monoclinic B₂SbAs (space group Cm, No. 8)
functional: HSE
theoretical energy band gap: 1.30 eV

VTe3 (space group P21/m)
functional: MS-PBEl
mean density of states in a window of roughly ±0.2 eV centred on EF: 0.494 states/eV per atom
spin polarisation of the electronic states near the Fermi level: 22.50 %
maximum local spin moment: 1.126 Bohr magnetons